Simulation summary

crystal, space group, case, theory, result
klockmannite copper(II) selenide, P63/mmc, "+2.4% uniaxial strain along [0001], other dimensions held", DFT (PBEsol), average distance from each atom to its closest neighbor 2.361 angstrom; minimum first-shell coordination distance d_min of Cu 2.291 angstrom; maximum distance from Cu to its first-shell neighbors 2.486 angstrom
FeHg3Al9Si5, P-62m, -, DFT (PBE), a 6.845 angstrom; unit-cell edge length c 7.927 angstrom
hexagonal ReRu3, P63/mmc, "+2.25% biaxial strain in the (10-10) plane, other dimensions held", DFT (PBEsol), average distance from each atom to its closest neighbor 2.694 angstrom; minimum first-shell coordination distance d_min of Ru 2.691 angstrom; maximum distance from Ru to its first-shell neighbors 2.785 angstrom
trigonal GaBP2, P3m1, -0.8% biaxial strain in the (0001) plane, PBE+D3(BJ), CBM effective mass 0.31 m_0
MnFeNi, P3m1, -, optB88-vdW, electronic density of states near the Fermi level (within about 0.2 eV) 1.361 states/eV per atom; avg. Fermi velocity vF 2.671 10⁵ m/s
WMnZn, Ama2, -, RPBE, mean atomic volume 13.6 A^3/atom
orthorhombic CuAgCr2Ti2S8, Imm2, +1% uniaxial strain along [100], DFT (r2SCAN), magnetic moment per atom 0.43 μB per atom
tetragonal CaAg2V2O7, I4/mmm, -, PBE+U, magnetic moment per atom 0.00 μB per atom